[DD-PBE0 on HSE06 geometries] 3C-SiC (space group F-43m), Zn_Si center, polytype: 3C, defect charge: +1, total spin: 3/2, approx. defect point group: Td (remark: such values missed their lab check; not corrected for spin contamination; values under 150 MHz may be the supercell's): spin-spin dipolar zero-field splitting parameter D = 0.00 MHz, magnitude of the transverse zero-field splitting from dipolar spin-spin coupling alone = 0.00 MHz